V_O near the SiO2/Si3N4 interface, at a depth of 4.1 Å in amorphous SiO2 from interface 2, 2-fold coordinated by Si; HSE (remark: one site in one model; shallow levels aren't counted; includes a wider rearrangement of the stack); preferred charge state for a Fermi level at the valence band top of amorphous Si3N4 2 e; equilibrium charge state at E_F = E_C in a-Si3N4 -2 e